Sn$_2$GeSi (I$\bar{4}$2d); r2SCAN's bands and phonons, by Fröhlich's formula; Fröhlich coupling α of the more strongly coupled carrier, with r2SCAN's phonons 0.0
CaPbSe$_2$ (R$\bar{3}$m); r2SCAN's bands and phonons, by Fröhlich's formula; Fröhlich coupling α of the more strongly coupled carrier, with r2SCAN's phonons 1.3